{"formula": "Mn-for-Ni substitution at the Σ7 [-111] (321) symmetrical tilt GB of NiAl (CsCl prototype)", "case": "1.09 solutes per nm² of boundary", "xc": "RPBE", "remark": "not checked against measurements", "segregation energy relative to the equivalent site in bulk NiAl (negative if bound), most stable site [eV]": -0.35}